When Be₃HgS₂Se₂ (#42) is calculated with r²SCAN, the average distance from Hg to its 4 nearest neighbors is 2.551 Å.